First-principles data

We ran ωB97X-D3(BJ) on gaseous TiPh(OMe)3⁻ (doublet, anion of: trimethoxo(phenyl)titanium) and found that its lowest Hirshfeld spin density on a single methoxy group is 0.01 and its highest Hirshfeld spin population on any one OMe ligand is 0.04.